DFT results

crystal, space group, theory, result
potassium antimonide K3Sb2, "C2/c, no. 15", r2SCAN+rVV10, volume per atom 38.3 Å³/atom
sodium lithium copper fluoride NaLi4Cu3F12, "Im-3, no. 204", r²SCAN, density of states at the Fermi level 0.76 per eV per atom
Nb5S8, P312, r2SCAN+rVV10, magnetization M 0.03 μB/atom
silver tin phosphide Ag4SnP10, "R3m, no. 160", r²SCAN, 3p-projected electron count per P site in the occupied bands 3.5; occupied P 3p band center relative to the Fermi level -4.58 eV